Q: What does PET-OMat-S (machine-learned potential) give for Pt5CuSi (P4/mmm)?
A: The formation energy from the elements is -0.35 eV atom⁻¹.

Q: What does MVS give for Ti4CrCu3 (P4/mmm)?
A: The net magnetic moment μ is 0.33 μB per atom.

Task: estimate the PBEsol+DMFT result for Co6VTa (Pmm2).
Answer: calculated E_gap 0.00 eV

Task: estimate the mTASK result for Pb5Si4C3 (Pm) (at p = 0.5 GPa).
Answer: DOS near EF (about ±0.4 eV) 0.207 states/eV per atom